{"compound": "PbSnO3", "space_group": "No. 167", "system": "under an applied pressure of 6 GPa", "method": "r2SCAN+D3(BJ)", "remark": "doubtful: it includes the strain energy of another functional's geometry", "relative enthalpy ΔH vs. the Fd-3m polymorph [meV per atom]": -187.5}